[DFT-HSE06] KGdTe2 [R-3m], +1.5% uniaxial deformation along [1-100], cell otherwise fixed: largest on-site spin moment = 6.884 μB
[DFT-r2SCAN] LuVNO [P4/mmm], +3% biaxial strain in the (001) plane: largest on-site spin moment = 2.426 μB, energy relative to the unstrained structure = 26.22 meV atom⁻¹, direction-averaged in-plane stress σip (positive for tension) = 11.57 GPa
[r2SCAN+rVV10] Ba2VInAl2S8 [P-42m], keeping the Sr2VInAl2S8 lattice: largest on-site spin moment = 1.764 μB
[DFT-r2SCAN] rhombohedral bismuth iron oxide [R3c], ε_biax = -1% in the (11-20) plane: largest on-site spin moment = 3.874 μB, energy relative to the unstrained structure = 1.374 meV atom⁻¹, direction-averaged in-plane stress σip (positive for tension) = -1.803 GPa [expt.: unstrained BiFeO3 (perovskite, R3c): ordered moment 3.7 μB (for Fe, neutron diffraction)]